We ran LDA on tetragonal Pb$_2$AlTaO$_6$ (P4/mmm) and found that its elastic stiffness coefficient c$_{13}$ is 124.7 GPa, its elastic stiffness coefficient c$_{33}$ is 328.5 GPa, its elastic stiffness coefficient c$_{44}$ is 112.3 GPa, its isotropic Poisson ratio (VRH) is 0.261, its speed of sound (longitudinal, polycrystalline) is 5.988 km/s and its polycrystalline transverse sound velocity is 3.406 km/s.

We ran PBE on ScInSi2O7 (C2) and found that its electron band mass is 0.53 m_0.

When rhombohedral ordered AlP$_{0.5}$As$_{0.5}$ (R3m) ([0001] axis strained uniaxially by +3%) is calculated with PBE, the strain energy per atom is 8.141 meV per atom and the longitudinal stress in uniaxial tension (+) or compression (−) is 3.919 GPa.

We ran PBEsol on WGe (P213) and found that its DOS near E$_F$ (about ±0.2 eV) is 0.617 states/eV per atom.

When tetragonal gamma-lithium metaaluminate (+1.6% biaxial strain in (001), no Poisson relaxation) is calculated with r2SCAN, the electron band mass is 0.48 m_0.

When tetragonal indium metal (I4$_1$/amd) is calculated with PBE, the DOS near E$_F$ (about ±0.2 eV) is 0.568 states/eV per atom and the mean Fermi velocity ⟨v$_F$⟩ is 12.42 10⁵ m/s.

When β-copper monochloride is calculated with B3PW91, the theoretical direct gap E$_g$,dir is 2.104 eV. When CuCl (F-43m) is measured, the band gap is 3.4 eV (direct).

We ran LDA on trigonal MoVS$_2$Se$_2$ (P3m1) and found that its DOS near E$_F$ (about ±0.4 eV) is 0.404 states/eV per atom, its spin polarization near the Fermi level is -8.60 % and its maximum local spin moment is 0.496 μB.